Simulation summary

Calculations on N-decorated O vacancy near the interface of amorphous ZrO₂ on amorphous Al₂O₃ (in the amorphous Al₂O₃, 0.1 Å away from interface 1) with HSE06 (remark: one site in one model; a metastable level; a nearby site is lower; a lower state of another sort isn't counted; includes a wider rearrangement of the stack; an unsure charge correction; this method missed its lab check) yield a (+4/+3) charge transition level above the VBM of amorphous ZrO₂ of 1.36 eV.